* RuCo4Al5 (P4/mmm): PET-OMat-S (machine-learned potential) (remark: without LO-TO splitting) top optical phonon 397 cm-1
* orthorhombic La4Y4SnGe3N2 (No. 38): MACE-MPA-0 (machine-learned potential) (remark: without LO-TO splitting) top optical phonon 469 cm-1
* Mg2Sc2Pt3 (R-3m): PET-OMAD-S (machine-learned potential) (remark: without LO-TO splitting) top optical phonon 297 cm-1
* Cu3Ir4 (I4/mmm): MACE-MPA-0 (machine-learned potential) (remark: without LO-TO splitting) top optical phonon 216 cm-1
* rhombohedral Mo6Ru7 (No. 166): PET-OMat-S (machine-learned potential) (remark: without LO-TO splitting) top optical phonon 306 cm-1
* trigonal CoNi2In3 (No. 164): PET-OMat-S (machine-learned potential) (remark: without LO-TO splitting) top optical phonon 180 cm-1
* triclinic NaCuI6 (No. 2): PBEsol (remark: without LO-TO splitting) top optical phonon 226 cm-1
* orthorhombic Cd5Ir6Al (No. 71): PET-OMat-S (machine-learned potential) (remark: without LO-TO splitting) top optical phonon 334 cm-1